Computed values

formula & system & theory & shortest O-Cu distance [Å] & Bader charge of the O solute [e] & expansion normal to the boundary, relative to the clean one [Å] \\
\hline
O impurity at the fcc Cu Σ9 (221)[1-10] symmetric tilt GB & interstitial occupancy, solute areal density of 1.3×10¹⁴ cm⁻² & r2SCAN & 2.02 & -1.11 & 0.07 \\